Computed values

formula	case	method	remark	result
gas-phase reaction Al(CH3)ClI → Al(CH3)Cl + I	-	CCSD(T)//PBE0-D3(BJ)	not checked against measurements	reaction enthalpy at 298 K 347.6 kJ mol⁻¹
gas-phase reaction Si(CH3)3(N(CH3)2) + SiF(OH)(OSiH3)2 → Si(CH3)3(OSiF(OSiH3)2) + HN(CH3)2	second reactant: a molecular model of a silanol beside a fluoride; surface modeled: silica	ωB97M-V//ωB97X-D3(BJ)	not checked against measurements	enthalpy of reaction at 298 K -74.7 kJ mol⁻¹; ΔrG(100 °C, 1 bar) -64.1 kJ mol⁻¹; ΔrG(200 °C, 1 bar) -60.9 kJ mol⁻¹; ΔrG(300 °C, 1 bar) -57.5 kJ mol⁻¹; ΔrG(400 °C, 1 bar) -54.1 kJ mol⁻¹
gas-phase reaction Co(tmeda)Cl2 → CoCl2 + tmeda	tmeda: tetramethylethylenediamine	ωB97M-V//PBE0-D3(BJ)	not checked against measurements; unsure, as CCSD(T) disagrees	reaction enthalpy at 298 K 213.7 kJ mol⁻¹
gas-phase reaction Al(MeCp)(CH3)2 → Al(MeCp) + C2H6	-	r2SCAN+rVV10//PBE0-D3(BJ)	not checked against measurements	reaction enthalpy at 298 K 69.5 kJ mol⁻¹
the gas-phase reaction Ir(Me-amd)(chd) + H2 → IrH(chd) + HMe-amd	Me-amd: N,N'-dimethylacetamidinato, chd: 1,3-cyclohexadiene	r2SCAN-D4//PBE0-D3(BJ)	not checked against measurements	reaction enthalpy at 298 K 139.6 kJ mol⁻¹
gas-phase reaction WCl5 + H2O → WCl4(OH) + HCl	-	ωB97M-V//PBE0-D3(BJ)	not checked against measurements; spin-orbit coupling is treated only roughly	reaction enthalpy at 298 K -15.6 kJ mol⁻¹; Gibbs free energy change of the reaction at 298 K and 1 bar -18 kJ mol⁻¹; Gibbs free energy change of the reaction at 500 K and 1 bar -21 kJ mol⁻¹; Gibbs free energy change of the reaction at 700 K and 1 bar -24 kJ mol⁻¹
gas-phase reaction NiF2 + H2 → NiHF + HF	-	PBE0-D3(BJ)	not checked against measurements	reaction enthalpy at 298 K 82.1 kJ mol⁻¹; ΔS_rxn at 298 K and 1 bar 36 J/(mol K)
the gas-phase reaction SiHMe3 → SiMe2 + CH4	-	ωB97M-V//PBE0-D3(BJ)	-	reaction enthalpy at 298 K 217.6 kJ mol⁻¹; Gibbs free energy change of the reaction at 298 K and 1 bar 171 kJ mol⁻¹; Gibbs free energy change of the reaction at 500 K and 1 bar 140 kJ mol⁻¹; Gibbs free energy change of the reaction at 700 K and 1 bar 110 kJ mol⁻¹
the gas-phase reaction CH3C(CH2)OH → CH3CCH + H2O	-	CCSD(T)//PBE0-D3(BJ)	not checked against measurements	reaction enthalpy at 298 K 112.5 kJ mol⁻¹
gas-phase reaction RuF4 → RuF3 + F	-	rev-vdW-DF2//PBE0-D3(BJ)	not checked against measurements	reaction enthalpy at 298 K 403.7 kJ mol⁻¹
gas-phase reaction CH2C(NH2)NH2 → CH2CNH2 + NH2	-	PBE0-D3(BJ)	not checked against measurements	reaction enthalpy at 298 K 419.6 kJ mol⁻¹; ΔS_rxn (298 K, 1 bar) 184 J/(mol K)
the gas-phase reaction Si(CH3)3(OH) → Si(CH3)2(OH) + CH3	-	RPBE//PBE0-D3(BJ)	not checked against measurements	reaction enthalpy at 298 K 339.5 kJ mol⁻¹